Computed values

compound, symmetry, case, functional, remark, total magnetic moment per atom [μB per atom], lab value
Hf2Cr2AlC3, P63/mmc, -, PBEsol, -, 0.38, -
MnFe8Pt2Pd, Amm2, +2.25% shear strain between [001] and [010], EV93, not the ground state, 2.26, -
austenite (Fe), -, -1.5% uniaxial strain along [110], r2SCAN+SOC, -, 2.79, "Fe (fcc, Fm-3m): saturation moment per atom = 2.5 μB (film, metastable fcc, epitaxial, high-spin, lattice constant 3.65 A)"
Co2LaGeSb, P4/nmm, -, PBEsol+SOC, -, 0.13, -
AlCuFe, P4/nmm, spins up-down-up-down, WC, -, 0.00, -
Ti3Te4, R-3m, -, HSE06, -, 0.57, -
MnPt, P4/mmm, +0.75% uniaxial strain along [100], r²SCAN, -, 0.00, -
Lu4Sc2RhO12, P1, -, HSE06, -, 0.16, -
SnVTa2Se8, P3m1, -2% uniaxial strain along [11-20], BEEF-vdW, -, 0.09, -
Cu3Ag4Co, Pm, -, PBEsol, -, 0.00, -
NiFe7, Pmmm, -, r²SCAN, -, 2.47, -
Pb2RuBiO6, Fm-3m, on the lattice of Ba2RuBiO6, MVS, -, 0.30, -
CuAg2NiO4, P2/m, +0.5% biaxial strain in the (001) plane, r²SCAN, -, 0.33, -
NiSr3As2O9, P-3m1, -, HSE06, -, 0.13, -
GaCoMnTi, F-43m, -0.8% biaxial strain in the (001) plane, r²SCAN, doubtful, 1.07, -
V3Mg2O8, C2/m, -, HSE06, -, 0.08, -
Sn4Mn3PdY2, P-4m2, -, HSE12, -, 1.36, -
NbCrBa2O6, Fm-3m, +1.6% uniaxial strain along [111], BLYP, not the ground state, 0.30, -
AlCo4Mn2Ge, P4/mmm, -1.5% uniaxial strain along [001], LDA, -, 1.13, -
CrGaB2O6, R-3, +0.75% uniaxial strain along [0001], rSCAN, -, 0.30, -
GaZnPdIr2FeTi2, I212121, -2.4% uniaxial strain along [100], r²SCAN, -, 0.07, -
CrPt6As, P4/mmm, -, PBEsol, -, 0.47, -
FeRb3O4, I4/mmm, on the lattice of K3FeO4, PBEsol, doubtful: two programs disagree under PBEsol, 0.13, -
Co5MoSi4, P4/mmm, -, MS-B86bl, -, 0.40, -